First-principles data

## Sc2InN3 (space group I4/mmm)
r2SCAN meta-GGA results
lowest optical phonon at the zone centre (negative if imaginary): 139.7 cm⁻¹
mean lattice thermal conductivity at 300 K: 18.30 W/(m K)
lattice thermal conductivity across the c axis at 300 K: 20.71 W/(m K)
mean lattice thermal conductivity at 300 K with a single isotope of each element: 18.32 W/(m K)

## CaY2SbN (space group P4/mmm)
DFT (PBEsol) results
lowest optical phonon at the zone centre (negative if imaginary): 105.7 cm⁻¹

## Pb3ZnSn2Te6 (space group Amm2), on the lattice of Pb3CdSn2Te6
PET-OMAD-S (machine-learned potential) results
lowest optical phonon at the zone centre (negative if imaginary): -81.57 cm⁻¹

## Pb3Si4 (space group R-3m)
DFT (PBEsol) results
lowest optical phonon at the zone centre (negative if imaginary): 20.66 cm⁻¹

## BaMnGe (space group P4/nmm)
SevenNet-l3i5 (machine-learned potential) results
remark: doubtful: it relaxed to a cell whose proportions differ from the given one's by over 8%
lowest optical phonon at the zone centre (negative if imaginary): 50.78 cm⁻¹

## Nb2Al (space group I4/mmm), on the lattice of Nb2In
PBEsol+SOC results
lowest optical phonon at the zone centre (negative if imaginary): 159.4 cm⁻¹

## ordered Mg0.75Zn0.25O (space group Cmmm), at 2 GPa
DFT (PBEsol) results
lowest optical phonon at the zone centre (negative if imaginary): 159.7 cm⁻¹
mean lattice thermal conductivity at 300 K: 20.25 W/(m K)
mean lattice thermal conductivity at 300 K with a single isotope of each element: 21.11 W/(m K)

## Cu2GaAlSe4 (space group I-4)
r2SCAN meta-GGA results
lowest optical phonon at the zone centre (negative if imaginary): 65.08 cm⁻¹

## SrCaLa2Cu (space group P4/mmm)
DFT (PBEsol) results
lowest optical phonon at the zone centre (negative if imaginary): 30.45 cm⁻¹

## Pb4SSe2Te (space group P4/mmm), -1% biaxial strain in the (001) plane
PET-MAD-S 1.6 (machine-learned potential) results
lowest optical phonon at the zone centre (negative if imaginary): -55.29 cm⁻¹

## VMnZn (space group I4mm)
r2SCAN meta-GGA results
lowest optical phonon at the zone centre (negative if imaginary): 180.0 cm⁻¹

## YSc2InN (space group P4/mmm)
DFT-LDA results
lowest optical phonon at the zone centre (negative if imaginary): 113.0 cm⁻¹

## Ga5PAs4 (space group I-4m2), +0.8% biaxial strain in the (001) plane
PET-MAD-S 1.6 (machine-learned potential) results
lowest optical phonon at the zone centre (negative if imaginary): 63.13 cm⁻¹

## ZrCuIn (space group F-43m), on the lattice of ZrAuIn
DFT (PBEsol) results
lowest optical phonon at the zone centre (negative if imaginary): 139.1 cm⁻¹

## delafossite ScCuO2 (space group R-3m), -2.4% uniaxial strain along [1-100], other dimensions held
r2SCAN meta-GGA results
lowest optical phonon at the zone centre (negative if imaginary): 136.7 cm⁻¹
mean electronic relative permittivity: 5.577
long-wavelength refractive index (mean over directions): 2.361

## Ba2ZnO2ClBr (space group I4mm)
DFT (PBEsol) results
lowest optical phonon at the zone centre (negative if imaginary): 66.01 cm⁻¹
mean electronic relative permittivity: 4.243
long-wavelength refractive index (mean over directions): 2.060
birefringence (extraordinary less ordinary index): -0.031

## Ru2IrSi3 (space group P4/mmm)
DFT (PBEsol) results
lowest optical phonon at the zone centre (negative if imaginary): 84.69 cm⁻¹

## In4As2PSb (space group I-4), +2% biaxial strain in the (001) plane, other dimensions held
r2SCAN meta-GGA results
lowest optical phonon at the zone centre (negative if imaginary): 55.45 cm⁻¹

## Be2ZnHgS4 (space group P-42m), +0.5% biaxial strain in the (001) plane
DFT (PBEsol) results
lowest optical phonon at the zone centre (negative if imaginary): 64.91 cm⁻¹
mean electronic relative permittivity: 6.597
long-wavelength refractive index (mean over directions): 2.568
birefringence (extraordinary less ordinary index): 0.053

## WSTe (space group R3m), -1% biaxial strain in the (0001) plane
r2SCAN+D3(BJ) results
lowest optical phonon at the zone centre (negative if imaginary): 20.86 cm⁻¹

## TaAs2 (space group P6222), at 10 GPa
r2SCAN meta-GGA results
lowest optical phonon at the zone centre (negative if imaginary): 79.39 cm⁻¹

## Ca2In2O5 (space group I-42m)
r2SCAN+D4 results
lowest optical phonon at the zone centre (negative if imaginary): 154.7 cm⁻¹
mean electronic relative permittivity: 3.950
long-wavelength refractive index (mean over directions): 1.988
birefringence (extraordinary less ordinary index): 0.064

## Cu2C (space group Fm-3m)
PBEsol+SOC results
lowest optical phonon at the zone centre (negative if imaginary): 220.5 cm⁻¹

## CdHg2ZnTe4 (space group P-4m2)
PET-OMat-S (machine-learned potential) results
lowest optical phonon at the zone centre (negative if imaginary): 24.44 cm⁻¹